Calculated properties

When Hf2ZrGa (space group #123) is calculated with r²SCAN (remark: metallic, and in good metals electrons carry most of the heat), the bulk modulus divided by modulus of rigidity is 1.77, the longitudinal speed of sound is 4.25 km s⁻¹, the shear sound velocity is 2.41 km s⁻¹, the average elastic wave velocity vm is 2.68 km s⁻¹, the characteristic Debye temperature Θ is 294 K and the κ_min is 0.69 W/(m·K).
We ran r²SCAN on La2AgIn8 (space group P4/mmm) (remark: metallic, and in good metals electrons carry most of the heat) and found that its bulk modulus divided by modulus of rigidity is 2.04, its longitudinal speed of sound is 3.51 km s⁻¹, its shear sound velocity is 1.91 km s⁻¹, its average elastic wave velocity vm is 2.13 km s⁻¹, its characteristic Debye temperature Θ is 213 K and its κ_min is 0.46 W/(m·K).
We ran r²SCAN on Sc6SiAs2Te3 (space group #12) (remark: metallic, and in good metals electrons carry most of the heat) and found that its bulk modulus divided by modulus of rigidity is 1.52, its longitudinal speed of sound is 5.37 km s⁻¹, its shear sound velocity is 3.18 km s⁻¹, its average elastic wave velocity vm is 3.52 km s⁻¹, its characteristic Debye temperature Θ is 369 K and its κ_min is 0.81 W/(m·K).
When C28H34CuN4O6 (space group #2) is calculated with r²SCAN+rVV10, the bulk modulus divided by modulus of rigidity is 2.68, the longitudinal speed of sound is 3.83 km s⁻¹, the shear sound velocity is 1.91 km s⁻¹, the average elastic wave velocity vm is 2.15 km s⁻¹, the characteristic Debye temperature Θ is 306 K and the κ_min is 0.98 W/(m·K).